Li₂CuVSe₄ in P4̄2m
functional: HSE06
theoretical E_gap: 2.01 eV